Simulation summary

Calculations on MgGaVO₄ in P4₁22 with r2SCAN+U yield an E_f of -2.6 eV per atom.
With r2SCAN, we obtain for PbTbCuSe3 in Pnma an E_f of -1.2 eV per atom.
With r2SCAN, we obtain for Mg₂Zr in C2/m an E_f of 0.0 eV per atom.
With r2SCAN, we obtain for PdAuTe4 in P2/m an E_f of -0.2 eV per atom.
Calculations on Ta₂W in I4/mmm with r2SCAN+rVV10 yield an E_f of -0.1 eV per atom.
Calculations on Sr₅P₈ in C2/m with r2SCAN+rVV10 yield an E_f of -1.1 eV per atom.
Calculations on scheelite-type SrMoO₄ in I4₁/a with r2SCAN yield an E_f of -2.8 eV per atom. In the lab, it shows a formation enthalpy of -1561.1 kJ/mol (298 K).
Calculations on Sc3TiO6 in R-3 with r2SCAN yield an E_f of -3.7 eV per atom.
Calculations on TiAl₄C₄ in P-3m1 with r2SCAN yield an E_f of -0.3 eV per atom.
With r2SCAN+rVV10, we obtain for BaSrTi₂O₆ in I4mm an E_f of -3.5 eV per atom.
With r2SCAN+rVV10, we obtain for Cu₆Zn₃As₄S₁₂ in P1 an E_f of -0.4 eV per atom.
With HSE06+D3, we obtain for MgSb₄Te₇ in P-3m1 an E_f of -0.3 eV per atom.
Calculations on Pt2Bi3Sb in P21 with vdW-DF-cx yield an E_f of -0.3 eV per atom.
With HSE06, we obtain for Dy2Pt2O7 in Fd-3m an E_f of -2.1 eV per atom.
Calculations on MgRuSn₄ in I4/mcm with PBEsol yield an E_f of -0.2 eV per atom.
Calculations on Na2PbO3 in C2/c with HSE06 yield an E_f of -1.2 eV per atom. In experiments on Na2PbO3 (phase not stated), the formation enthalpy is -205 kcal/mol (298 K).
With r2SCAN, we obtain for Sc₂VO₅ in P1 an E_f of -3.4 eV per atom.
With HSE06, we obtain for defect chalcopyrite ZnIn₂Te₄ an E_f of -0.5 eV per atom.
Calculations on Al₂Si₂O₇ in C2/c with r2SCAN+U yield an E_f of -3.2 eV per atom. Measurements on Al2Si2O7 (metakaolinite) find a formation enthalpy of -792.7 kcal/mol (298 K).
Calculations on Ba₂BiNbO₆ in R-3 with HSE06+D3 yield an E_f of -2.6 eV per atom.
Calculations on Fe₅Co₂ in R-3m with OFR2 yield an E_f of -0.1 eV per atom.
With r2SCAN, we obtain for Ta3Ru4Cu in Pmmm an E_f of -0.4 eV per atom.
With HSE06, we obtain for Sr₁₂Al₁₄O₃₃ in I-4 an E_f of -3.1 eV per atom.
Calculations on Mg3Pd4Au in Pmmm with r2SCAN yield an E_f of -0.6 eV per atom.